CoV (P63/mmc), (10-10) surface, 8.1 Å film | r2SCAN meta-GGA (remark: doubtful) | D(E) averaged from about 0.2 eV below to about 0.2 eV above E_F 0.992 states/eV per atom | spin polarization near the Fermi level -11.49 % | maximum local spin moment 1.822 μB
TaNbSe8 (P422, tetragonal), (100) surface, film thickness 17.6 Å | DFT (PBEsol) | D(E) averaged from about 0.2 eV below to about 0.2 eV above E_F 0.292 states/eV per atom
NbCuSn (Pnma, orthorhombic), (001) surface, film thickness 11.8 Å | DFT (PBEsol) | D(E) averaged from about 0.2 eV below to about 0.2 eV above E_F 0.554 states/eV per atom
Rh3In4 (R-3m, rhombohedral), (0001) surface, film thickness 21.7 Å | MVS | D(E) averaged from about 0.2 eV below to about 0.2 eV above E_F 0.466 states/eV per atom
RuPt (P-6m2, hexagonal) | rMS-RPBEl | D(E) averaged from about 0.2 eV below to about 0.2 eV above E_F 1.316 states/eV per atom | mean magnitude of the group velocity on the Fermi surface 3.722 10⁵ m/s
Ag3Sn (P6_3/mmc, hexagonal), (0001) surface, film thickness 9.5 Å | DFT (PBEsol) | D(E) averaged from about 0.2 eV below to about 0.2 eV above E_F 0.295 states/eV per atom
Sc4PS4 (I4/m), (110) surface, 5.8 Å film | HSE06 hybrid DFT | D(E) averaged from about 0.2 eV below to about 0.2 eV above E_F 0.412 states/eV per atom
Fe2Al (I4/mmm, tetragonal) | DFT (PBEsol) (remark: doubtful: it relaxed to a cell whose proportions differ from the given one's by over 8%) | D(E) averaged from about 0.2 eV below to about 0.2 eV above E_F 0.981 states/eV per atom | mean magnitude of the group velocity on the Fermi surface 2.441 10⁵ m/s | spin polarization near the Fermi level 8.57 % | maximum local spin moment 1.844 μB
MgV2Se4 (C2/m, monoclinic), (010) surface, film thickness 8.5 Å | r2SCAN meta-GGA | D(E) averaged from about 0.2 eV below to about 0.2 eV above E_F 0.366 states/eV per atom
TaPdTe2 (P2_1/c, monoclinic), two-dimensional crystal, number of layers: 1 | HSE06+D3(BJ) | D(E) averaged from about 0.2 eV below to about 0.2 eV above E_F 0.259 states/eV per atom
WIr3 (Pmmn, orthorhombic), (001) surface, film thickness 9.6 Å | DFT (PBEsol) | D(E) averaged from about 0.2 eV below to about 0.2 eV above E_F 1.022 states/eV per atom
Sc5SeS5 (P-1, triclinic), (010) surface, film thickness 10.9 Å | HSE12s | D(E) averaged from about 0.2 eV below to about 0.2 eV above E_F 0.199 states/eV per atom
ZrSnSe4 (P2/m, monoclinic) | vdW-DF-cx | D(E) averaged from about 0.2 eV below to about 0.2 eV above E_F 0.263 states/eV per atom
YbSn3, film with its surfaces parallel to the (111) planes, about 11 Å thick, with lead in place of the outermost tin | r2SCAN meta-GGA | D(E) averaged from about 0.2 eV below to about 0.2 eV above E_F 0.440 states/eV per atom
V4Pd (Fmmm, orthorhombic) | DFT (PBEsol) | D(E) averaged from about 0.2 eV below to about 0.2 eV above E_F 1.208 states/eV per atom
PtGaSi, (101) film, about 10 Å thick (on the ordered crystal's own axes), with In for the outermost Ga | MS-PBEl (remark: doubtful) | D(E) averaged from about 0.2 eV below to about 0.2 eV above E_F 0.449 states/eV per atom
Ta6WC7 (C2/m, monoclinic), (100) surface, film thickness 9.8 Å | r2SCAN+SOC | D(E) averaged from about 0.2 eV below to about 0.2 eV above E_F 0.372 states/eV per atom
Ir3Co4 (R3m, rhombohedral), (11-20) surface, film thickness 5.2 Å | r2SCAN meta-GGA | D(E) averaged from about 0.2 eV below to about 0.2 eV above E_F 0.988 states/eV per atom | spin polarization near the Fermi level -22.01 % | maximum local spin moment 2.166 μB
CoPt (I41/amd), (101) surface, 10.0 Å film | HSE06 hybrid DFT (remark: doubtful: the cells may be in different spin or electronic states, so their differences needn't come from the stated change) | D(E) averaged from about 0.2 eV below to about 0.2 eV above E_F 0.257 states/eV per atom | spin polarization near the Fermi level -1.23 % | maximum local spin moment 2.495 μB
Co2AlSi (P4/mmm, tetragonal) | DFT (PBEsol) | D(E) averaged from about 0.2 eV below to about 0.2 eV above E_F 0.468 states/eV per atom | mean magnitude of the group velocity on the Fermi surface 3.633 10⁵ m/s | Hill-averaged shear modulus G_H 107.1 GPa | Hill-averaged Young's modulus 274.8 GPa | elastic tensor component C11 374.9 GPa | elastic tensor component C12 109.5 GPa
LaRu2GeP (I4mm), (100) surface, 4.1 Å film | r2SCAN meta-GGA (remark: doubtful) | D(E) averaged from about 0.2 eV below to about 0.2 eV above E_F 0.787 states/eV per atom
YPtPdIn (F-43m, cubic), (110) surface, film thickness 11.8 Å | rVV10 | D(E) averaged from about 0.2 eV below to about 0.2 eV above E_F 0.552 states/eV per atom
FePt2Au (R-3m, rhombohedral), (11-20) surface, film thickness 6.9 Å | DFT (PBEsol) | D(E) averaged from about 0.2 eV below to about 0.2 eV above E_F 0.803 states/eV per atom | spin polarization near the Fermi level -25.04 % | maximum local spin moment 3.172 μB
Ta3WSe8 (Cm, monoclinic), two-dimensional crystal, number of layers: 1 | r2SCAN+D3(BJ) | D(E) averaged from about 0.2 eV below to about 0.2 eV above E_F 0.436 states/eV per atom
YRhZn, (10-10) film, about 12 Å thick (on the ordered crystal's own axes), with Ir for the outermost Rh | HSE06 hybrid DFT | D(E) averaged from about 0.2 eV below to about 0.2 eV above E_F 0.280 states/eV per atom
BaIrP (Cmce, orthorhombic), (001) surface, film thickness 15.4 Å | BEEF-vdW | D(E) averaged from about 0.2 eV below to about 0.2 eV above E_F 0.846 states/eV per atom
Sc2SiTe (R-3m), (10-10) surface, 5.7 Å film | DFT (PBEsol) | D(E) averaged from about 0.2 eV below to about 0.2 eV above E_F 0.944 states/eV per atom
AgIn3 (P-6m2, hexagonal), (11-20) surface, film thickness 8.1 Å | SCAN+rVV10 | D(E) averaged from about 0.2 eV below to about 0.2 eV above E_F 0.425 states/eV per atom
Ta5Mo (P-3m1), (10-10) surface, 4.0 Å film | r2SCAN+SOC | D(E) averaged from about 0.2 eV below to about 0.2 eV above E_F 1.388 states/eV per atom
W5Mo4 (C2/m, monoclinic), (100) surface, film thickness 18.9 Å | HISS | D(E) averaged from about 0.2 eV below to about 0.2 eV above E_F 0.596 states/eV per atom
Sc2SnN, film with its surfaces parallel to the (11-20) planes, ca. 10 Å thick, in the ordered crystal's own setting | vdW-DF3-opt2 | D(E) averaged from about 0.2 eV below to about 0.2 eV above E_F 0.504 states/eV per atom
Ti2RhSi2 (P4/mbm, tetragonal), (100) surface, film thickness 9.1 Å | vdW-DF3-opt1 | D(E) averaged from about 0.2 eV below to about 0.2 eV above E_F 0.610 states/eV per atom